DFT results

When Li3CrO8 in #121 is calculated with PBEsol+SOC, the largest spin moment on one atom is 1.040 μB and the largest orbital moment on one atom, in size is 0.024 μB.

When GdNbS4 in #15 is calculated with GGA-PBEsol, the largest spin moment on one atom is 6.772 μB.